Simulation summary

r2SCAN gives Sr₈O₇(O₂) in C2/c a mean surface energy of the equilibrium shape of 0.58 J/m², a share of the equilibrium shape on its main form of face of 69 %, a flatness of the equilibrium shape of 1, an elongation of the equilibrium shape of 1.12, a sphericity of the equilibrium shape of 0.80 and a formation energy of a 5 nm particle of -2.690 eV per atom.

r2SCAN gives Ca₅Ir₂ICl in I4/mcm (face: (0 0 1)) a mean surface energy of the equilibrium shape of 0.45 J/m², a share of the equilibrium shape on its main form of face of 47 %, a flatness of the equilibrium shape of 2.2, an elongation of the equilibrium shape of 1, a sphericity of the equilibrium shape of 0.84 and a formation energy of a 5 nm particle of -0.865 eV per atom.

r2SCAN gives Na₆O(SeO₄)₂ in Fm-3m a mean surface energy of the equilibrium shape of 0.27 J/m², a share of the equilibrium shape on its main form of face of 100 %, a flatness of the equilibrium shape of 1, an elongation of the equilibrium shape of 1, a sphericity of the equilibrium shape of 0.85 and a formation energy of a 5 nm particle of -1.449 eV per atom.

r²SCAN+rVV10 predicts that W23Sn3Bi3 in P4mm has a mean surface energy of the equilibrium shape of 0.72 J/m², a share of the equilibrium shape on its main form of face of 83 %, a flatness of the equilibrium shape of 8.9, an elongation of the equilibrium shape of 1 and a sphericity of the equilibrium shape of 0.47.

r2SCAN gives strontium magnesium germanide (SrMgGe) in P4/nmm a mean surface energy of the equilibrium shape of 0.67 J/m², a share of the equilibrium shape on its main form of face of 37 %, a flatness of the equilibrium shape of 1.74, an elongation of the equilibrium shape of 1, a sphericity of the equilibrium shape of 0.88 and a formation energy of a 5 nm particle of -0.491 eV per atom.

r²SCAN+rVV10 predicts that inverse perovskite Ba₃PbO in Pm-3m has a mean surface energy of the equilibrium shape of 0.66 J/m², a share of the equilibrium shape on its main form of face of 50 %, a flatness of the equilibrium shape of 1, an elongation of the equilibrium shape of 1, a sphericity of the equilibrium shape of 0.97 and a formation energy of a 5 nm particle of -1.480 eV per atom.

r2SCAN predicts that bismuth aluminum oxide (Bi₂Al₈O₁₅) in C2/c has a mean surface energy of the equilibrium shape of 1.22 J/m², a share of the equilibrium shape on its main form of face of 41 %, a flatness of the equilibrium shape of 1.43, an elongation of the equilibrium shape of 1.01, a sphericity of the equilibrium shape of 0.87 and a formation energy of a 5 nm particle of -2.780 eV per atom.

r²SCAN+rVV10 predicts that Cs2Ga2Te5 in C2/c has a mean surface energy of the equilibrium shape of 0.21 J/m², a share of the equilibrium shape on its main form of face of 48 %, a flatness of the equilibrium shape of 1.01, an elongation of the equilibrium shape of 2.42, a sphericity of the equilibrium shape of 0.84 and a formation energy of a 5 nm particle of -0.703 eV per atom.